DFT results

Task: estimate the hybrid DFT (HSE06) result for TaCrC in P3m1 (+1.5% biaxial strain in the (11-20) plane).
Answer: min. optical phonon freq. at Γ (imag. as negative) 177.9 cm^-1

Task: estimate the DFT-PBEsol result for orthorhombic Sr2MgSb2 in Cmc21 (remark: doubtful).
Answer: ε(0) 16

Task: estimate the DFT (r2SCAN) result for monoclinic Lu4N2O3 in C2/m (remark: without LO-TO splitting).
Answer: top zone-centre optical mode 720 cm^-1

Q: What does DFT (r2SCAN) give for tetragonal BeS in P42/mnm (under biaxial strain of +4.5% in the (001) plane, other dimensions fixed)?
A: The E_strained − E_unstrained is 35.57 meV atom⁻¹ and the average in-plane normal stress (+ tensile, − compressive) is 7.833 GPa.

Task: estimate the PET-OMAD-S (machine-learned potential) result for SrAsH in P21/m (-0.8% biaxial strain in the (010) plane).
Answer: V/N 21 A^3/atom

Q: What does DFT-PBEsol give for B2PSb in R3m (+4.5% biaxial strain in the (11-20) plane)?
A: The E_strained − E_unstrained is 54.66 meV atom⁻¹ and the average in-plane normal stress (+ tensile, − compressive) is 12.32 GPa.

Q: What does vdW-DF3-opt1 give for hexagonal LaCd5 in P6/mmm (same cell size and shape as LaAg5)?
A: The DOS within ~0.2 eV of EF is 0.399 states/eV per atom.

Task: estimate the optB86b-vdW result for monoclinic Rb2TiF4Cl2 in C2/m (remark: doubtful: it relaxed to a cell whose proportions differ from the given one's by over 8%).
Answer: V/N 20 A^3/atom

Task: estimate the DFT (r2SCAN) result for CsK2Br3 in Immm (at 6 GPa).
Answer: unit cell dimension a 4.244 angstrom, unit-cell parameter b 6.401 angstrom, c-axis lattice parameter 14.09 angstrom, calculated density 3.911 g/cc, average nearest-neighbor distance 3.077 angstrom and minimum distance from Br to its nearest neighbors 3.038 angstrom

Q: What does DFT-PBEsol give for tetragonal BaPbO3?
A: The ΔHf is -1.8 eV per atom.

Q: What does SG4 give for orthorhombic PbS2 in Pnnm?
A: The largest normal-mode wavenumber at the simulation cell's Brillouin-zone center is 491.4 cm^-1.

Task: estimate the DFT (LDA) result for Ti2Mo2C3 in C2/m (+0.75% biaxial strain in the (001) plane).
Answer: DOS within ~0.2 eV of EF 0.395 states/eV per atom

Q: What does DFT (LDA) give for trigonal AlB2N2P in P3m1?
A: The calculated band gap Eg is 0.0 eV.

Q: What does rev-vdW-DF2 give for cubic Ti6CuPd in Pm-3?
A: The ΔHf is -0.2 eV per atom.

Q: What does hybrid DFT (HSE06) give for trigonal LaSc5N6 in P-3m1?
A: The V/N is 12 A^3/atom.

Q: What does hybrid DFT (HSE06) give for rhombohedral Mg2Cd3S2Se3 in R3m (same cell size and shape as Mg2Zn3S2Se3)?
A: The calculated band gap Eg is 2.3 eV.

Q: What does MN15-L give for tetragonal TiAgAu in I4mm?
A: The net magnetization is 0.2 μ_B/atom.

Task: estimate the hybrid DFT (HSE06) result for hexagonal AgCu2 in P63/mmc.
Answer: DOS within ~0.2 eV of EF 0.233 states/eV per atom

Task: estimate the DFT (LDA) result for tetragonal CuGa3P2Se2 in P-4m2.
Answer: harmonic average of the effective mass of holes over crystal directions 0.178 m₀, modulus of rigidity (Hill average) 40.85 GPa, E_VRH 105.7 GPa, elastic tensor component C11 149.3 GPa and elastic tensor component C12 39.95 GPa

Task: estimate the hybrid DFT (HSE06) result for rhombohedral LiSc2NbO6 in R3 (under biaxial strain of +4.5% in the (0001) plane, other dimensions fixed).
Answer: average nearest-neighbor distance 2.026 angstrom, minimum distance from O to its nearest neighbors 1.918 angstrom and longest O bond length in the first coordination shell 2.290 angstrom

Task: estimate the WC result for orthorhombic TiRhNiCu in Pmmm (same cell size and shape as HfRhNiCu).
Answer: net magnetization 0.0 μ_B/atom

Q: What does DFT-PBEsol give for Cu3Au-type Pt3Mg?
A: The direction-averaged Drude plasma frequency is 6.542 eV and the (ρλ)_avg over directions is 6.713 10⁻¹⁶ Ω m².

Q: What does GAM give for Ba2SrMg2As4 in C2/m?
A: The largest normal-mode wavenumber at the simulation cell's Brillouin-zone center is 245.0 cm^-1 and the ΔH_mix relative to Ba3Mg2As4 (C2/m) and Sr3Mg2As4 (C2/m) is -12.39 meV atom⁻¹.

Task: estimate the PET-OMat-S (machine-learned potential) result for rhombohedral Al4P2AsSb in R3m (under 8 GPa pressure).
Answer: V/N 21 A^3/atom